Task: estimate the DFT (PBEsol) result for Ni3CuSn3 [Cm].
Answer: volume 16 Å³/atom

Q: What does PET-MAD-S 1.6 (machine-learned potential) give for Ta4NbMo2 [Cmmm]?
A: The shear modulus (Hill average) is 77.65 GPa, the Young's modulus (Hill average) is 204.9 GPa, the highest zone-centre vibration of the computed cell is 331.6 cm⁻¹, the energy of mixing from Ta4Nb3 and Ta4Mo3 in the P6/mmm structure is -1.477 meV/atom, the Poisson's ratio (Hill average) is 0.320 and the longitudinal speed of sound in a polycrystal is 4.643 km/s.

Q: What does PET-OMAD-S (machine-learned potential) give for neutral Ba on the Sr site (Ba_Sr) in Ba2SrZn2Ga2 [R-3m] (28-atom supercell, referenced to the pure elements)?
A: The formation energy is 0.2 eV.

Task: estimate the r2SCAN+rVV10 result for a 2D form of HgGaTeI [P3m1] (3-layer-thick film).
Answer: hole mass (harmonic mean over directions) 3.317 m_e

Q: What does HLE17 give for RbAlPH [P63mc]?
A: The electron effective mass is 0.47 m_e.

Task: estimate the r2SCAN meta-GGA result for a (11-20)-oriented surface of Ga3N2P [P3m1] (10.2 Å thin film).
Answer: mean distance to the nearest neighbour 1.983 Å, distance between the film's outermost nuclei 9.896 Å and shortest distance between two atoms 1.843 Å

Q: What does DFT (PBEsol) give for a (110)-oriented surface of BaPdSn [P213] (10.0 Å thin film)?
A: The work function is 2.8 eV.

Q: What does DFT (PBEsol) give for Zn26Cd [C2/m]?
A: The density of states within about 0.4 eV of the Fermi level is 0.207 states/eV per atom.

Task: estimate the DFT (PBEsol) result for Mn incorporated on the Rh sublattice (Mn_Rh) in CaRhN [P42/mmc] (on 1 of 8 sublattice sites).
Answer: substitution energy 0.0 eV

Q: What does DFT (PBEsol) give for In incorporated on the Sn sublattice (In_Sn) (site 1 of 2) in Sn2GeSi11 [Cm] (on 1 of 6 sublattice sites)?
A: The substitution energy is 0.4 eV.

Task: estimate the DFT-LDA result for P incorporated on the Se sublattice (P_Se) (next to 3 Pt) in Pt3NiSe8 [R-3m] (on 1 of 32 sublattice sites).
Answer: density of states within about 0.4 eV of the Fermi level 0.282 states/eV per atom

Task: estimate the DFT (PBEsol) result for a neutral H interstitial in Ti3ZnN [P63/mmc] (30-atom cell, from the pure elements).
Answer: formation energy -0.4 eV

Q: What does DFT-LDA give for a (11-20)-oriented surface of ScCuOS [R-3m] (7.2 Å thin film) (remark: doubtful: it includes the strain energy of another functional's geometry)?
A: The surface energy is 1.0 J/m2.

Q: What does r2SCAN+D3(BJ) give for neutral interstitial Ba (Ba_i) in Ba2SrCaSe4 [P2/m] (32-atom supercell, referenced to the pure elements) (remark: doubtful: it includes the strain energy of another functional's geometry)?
A: The formation energy is 2.5 eV.

Q: What does r2SCAN meta-GGA give for Ga incorporated on the Hg sublattice (Ga_Hg) in Cd3HgS4 [P-43m] (on 1 of 4 sublattice sites) (remark: doubtful)?
A: The substitution energy is -0.5 eV.

Q: What does PBE0 give for β-GaS [P63/mmc]?
A: The calculated widest gap near the Fermi level is 3.082 eV and the calculated gap between filled and empty levels is 3.082 eV.
Measurements on it find a band gap of 2.5 eV.